Computed values

With r2SCAN+rVV10, we obtain for orthorhombic Br7K2Pu2 [Cmmm] a magnitude of the Pu spin magnetic moment with spin-orbit coupling of 5.08 μ_B and a spin contribution to the total magnetic moment with SOC of 10.73 μB per formula unit.